Calculated properties

| Formula | Symmetry | System | Theory | Lowest zone-centre optic phonon wavenumber calculated with PBEsol (negative when imaginary) [cm-1] | Highest Γ-point phonon frequency without LO-TO splitting (PBEsol) [cm-1] | min ω<sub>ph</sub>(q) over cell-doubling q (PBEsol, < 0 if imaginary) [cm-1] | PBEsol frequency of the most unstable phonon mode (negative, or 0 if no mode is unstable) [cm-1] | Maximum phonon frequency (PBEsol) [cm-1] | PBEsol mean phonon frequency ⟨ω⟩ [cm-1] |
|---|---|---|---|---|---|---|---|---|---|
| tetragonal ThAu<sub>2</sub>Al<sub>2</sub> | #139 | element: Au | PBEsol, harmonic | 60 | 306 | 45 | 0 | 321 | 159 |
| ZrN | P4/nmm | - | PBEsol, harmonic | 108 | 466 | 33 | 0 | 543 | 291 |